Calculated properties

Q: What does TASK give for a near-interface C dangling-bond defect (three Si neighbors) in the polar-face SiO2/4H-SiC stack after substitution of B for the undercoordinated atom (0.9 Å into the 4H-SiC from interface 2, the C face, (000-1), of 4H-SiC against SiO2) (remark: one site in one model; the same calculation in HSE06 missed its lab check)?
A: The ε(0/-1) − E_VBM, 4H-SiC is 2.00 eV.

Task: estimate the r²SCAN result for a near-interface V_O at the 4H-SiC(0001)/Al2O3 interface (1.8 Å into the amorphous Al2O3 from interface 2, the C face, (000-1), of 4H-SiC against Al2O3, at a site bonded to 3 Al) (remark: one site in one model; one charge is only metastable; the glass itself may hold the carrier; not converged with the cell's size; the same calculation in HSE06 missed its lab check).
Answer: ε(-1/-2) − E_VBM, 4H-SiC 2.53 eV